K-Ir-Ga-Bi compound KIr8Ga6Bi2 (P4/mmm, #123); DFT (r2SCAN); energy of formation -0.4 eV per atom
sodium tantalum nitride (Na3Ta8N12) (C2/m, #12), (101) slab; DFT (r2SCAN); surface energy 1.2 J/m²
BiRaCsTeO6 (P4_2/mmc, #131); DFT (r2SCAN) (remark: with spin-orbit coupling); energy above competing phases 31 meV/atom
Ti3P-type Nb3Si (120) surface (P4_2/n, #86); DFT (r2SCAN); surface energy 2.5 J/m²